Formula	Space group	Case	Theory	Remark	Result
reaction Si3H8* → SiH3SiH2* + SiH3* on Si-terminated C54-TiSi2(111) precovered with 10.3 Cl per nm²	-	surface cell area 1.36 nm²	harmonic transition-state theory on RPBE//rev-vdW-DF2	the surface itself rearranges; the layer rearranges into a lower form than its reference; an adsorbed state may be short-lived; it may split as it lands; the layer has a lower arrangement that the search missed; the saddle has no imaginary mode on a rigid slab; counts from the reactant's rearranged layer; the top may be too high, as its layer is in a higher form than the reactant's; may include a further rebuilding of the surface; the reactant is unbound in this method, so this means little	log10 of the forward rate constant in s⁻¹ at 200 °C -26.2; log10 of the forward rate constant in s⁻¹ at 300 °C -19.8; log10 of the forward rate constant in s⁻¹ at 400 °C -15.4
(0001) surface of β-Si₃N₄ with NH₂ and NH coverages of 6.0 and 6.0 nm⁻²	-	Ta atom (bonded to 5 Cl, and to N of the surface) of intact adsorbed TaCl5, surface concentration Γ = 0.67 nm⁻²	r2SCAN ΔSCF on r2SCAN+rVV10 geometries	its lab check passed, but had no case like this; its calibration, in a metal, may not carry over; a bond of the surface opens; less sure, as electrons probably drifted into a level that the hole pulls down; less sure for a transition metal in a compound	binding energy Eb of the tantalum 4f7/2 level with respect to the vacuum level of the surface without adsorbates (calibrated to one measured line) 29.89 eV
Ge	Fd-3m	interstitial H at the extrinsic stacking fault on (111), charge +1, relative to its lowest site in the bulk	HSE06 on r2SCAN geometries (VASP)	not checked against measurements	E_seg (1.7 Å from the fault midplane, coordinated by 2 Ge) -0.018 eV; E_seg (3.3 Å from the fault midplane, coordinated by 2 Ge) -0.085 eV
elementary step CCHCC* + * → CHC* + C2* on Co(0001)	-	-	rev-vdW-DF2	this method missed its lab check	ETS − EIS, with the adsorbed reactant as initial state 1.18 eV